DFT results

At the PBEsol level, W2Ti4C5Si in P3m1, #156 shows a lowest optical phonon frequency at Γ (imaginary shown as negative) of 36.79 cm-1. According to r2SCAN, Ga3AlAs2Sb2 in Cmm2, #35 has a calculated Eg (direct) of 0.500 eV. At the r2SCAN level, Hf2TaN2 in R3m, #160 shows a heat of formation of -1.24 eV atom⁻¹. At the PBEsol level, Pb2CdSnSe4 in R-3m, #166 (remark: without LO-TO splitting) shows a highest Γ-point phonon frequency of 155 cm-1. At the SCAN level, Sc3As2 in R-3m, #166 shows a density of states within about 0.2 eV of the Fermi energy of 0.802 states/eV per atom. According to PBEsol, Cd2MgS2Te in Imm2, #44 has a lowest optical phonon frequency at Γ (imaginary shown as negative) of 42.22 cm-1. At the evGW0@r²SCAN level, kesterite Cu2ZnSnS4 (uniaxial strain ∥ [001]: +3%) shows a calculated Eg (direct) of 1.000 eV. At the r²SCAN-L level, Nb3Ag2 in I4/mmm, #139 shows a density of states within about 0.2 eV of the Fermi energy of 0.698 states/eV per atom. At the HSE06 level, PdNiGaAl in P4mm, #99 (remark: without LO-TO splitting) shows a highest Γ-point phonon frequency of 317 cm-1. At the r2SCAN level, KMgCdInSe2S2 in C2, #5 shows a crystal density of 3.783 g/cm^3, a nearest-neighbor distance averaged over all atoms of 2.575 Å, a lattice parameter along the a axis of 9.013 Å, a b lattice parameter of 10.30 Å, a lattice constant c of 6.587 Å and a cell angle beta (conventional cell) of 132.6 °. At the LC-ωPBE level, Ag3ZrF7 in Cm, #8 shows a calculated bandgap of 9.75 eV. At the LDA level, MgCdHf2O6 in Amm2 shows a me* of 0.41 m0. According to LDA, CaLa2Te3 in P-3m1 (+3.6% shear strain between [0001] and [1-100]) has a density of states within about 0.2 eV of the Fermi energy of 0.483 states/eV per atom, an elastic strain energy of 6.369 meV/atom and a τ of 1.819 GPa. At the DD-RSH-CAM level, CrVO4-type InPO4 shows a calculated bandgap of 6.95 eV. In experiments on it, the band gap is 4.5 eV (orthorhombic). According to r2SCAN, TaW in P21/m, #11 has an average distance from the Ta site to its 14 nearest neighbors of 2.982 Å. According to r2SCAN, Ti2PdB2 in Cmmm, #65 has a crystal density of 6.569 g/cm^3, a nearest-neighbor distance averaged over all atoms of 2.114 Å, a lattice parameter along the a axis of 3.026 Å, a b lattice parameter of 11.27 Å, a lattice constant c of 3.319 Å and an average distance from the Pd site to its 2 nearest neighbors of 2.358 Å.